BLYP run on monoclinic Pt₅Ta (C2/m) finished: average volume per atom = 17 Å^3/atom